## MnCaCl4 [I41/a]
r2SCAN+U+rVV10 results
maximum on-site magnetic moment: 4.38 μB
net magnetization: 0.00 T
energy gain of the FM state over the most stable alternative spin configuration: -3 meV per magnetic atom

## Mn15HgO4F24 [Cm]
r2SCAN+U results
maximum on-site magnetic moment: 4.24 μB
net magnetization: 0.00 T
energy gain of the FM state over the most stable alternative spin configuration: -22.4 meV per magnetic atom

## Fe19Si12O48 [P-1]
r²SCAN results
maximum on-site magnetic moment: 3.79 μB
net magnetization: 0.05 T
energy gain of the FM state over the most stable alternative spin configuration: -66 meV per magnetic atom

## IrNa4O4 [I4/m]
r²SCAN results
maximum on-site magnetic moment: 1.17 μB
net magnetization: 0.00 T
energy gain of the FM state over the most stable alternative spin configuration: -9 meV per magnetic atom

## CrOCl [Pmmn]
r2SCAN+rVV10 results
remark: the magnetic order is undecided
maximum on-site magnetic moment: 2.44 μB
net magnetization: 0.74 T
energy gain of the FM state over the most stable alternative spin configuration: 0.0 meV per magnetic atom

## NbZrHf14O32 [P1]
r²SCAN results
remark: the magnetic order is undecided
maximum on-site magnetic moment: 0.46 μB
net magnetization: 0.02 T
energy gain of the FM state over the most stable alternative spin configuration: 0.0 meV per magnetic atom

## TaZrHf14O32 [P1]
r²SCAN results
remark: the magnetic order is undecided
maximum on-site magnetic moment: 0.34 μB
net magnetization: 0.02 T
energy gain of the FM state over the most stable alternative spin configuration: -1 meV per magnetic atom

## 9R-BaMnO3 [R-3m]
r2SCAN+U results
maximum on-site magnetic moment: 2.57 μB
net magnetization: 0.00 T
energy gain of the FM state over the most stable alternative spin configuration: -64 meV per magnetic atom
experiment: BaMnO3 (hexagonal, P63/mmc): ordered moment 3 μB (for Mn, 1.8 K)

## CrCl2F [Immm]
r2SCAN+U+rVV10 results
maximum on-site magnetic moment: 2.41 μB
net magnetization: 0.00 T
energy gain of the FM state over the most stable alternative spin configuration: -21 meV per magnetic atom

## Co2Tb3Ge4 [C2/m]
r²SCAN results
remark: 4f moments left out
maximum on-site magnetic moment: 1.22 μB
net magnetization: 0.00 T
absolute DOS spin polarization at EF: 0.00 %
energy gain of the FM state over the most stable alternative spin configuration: -24 meV per magnetic atom

## Ag15Ti [Pmmm]
r²SCAN results
maximum on-site magnetic moment: 0.99 μB
net magnetization: 0.00 T
absolute DOS spin polarization at EF: 0.00 %
energy gain of the FM state over the most stable alternative spin configuration: -25.2 meV per magnetic atom

## V3GaO8 [P21/m]
HSE results
maximum on-site magnetic moment: 0.72 μB
net magnetization: 0.00 T
energy gain of the FM state over the most stable alternative spin configuration: -9 meV per magnetic atom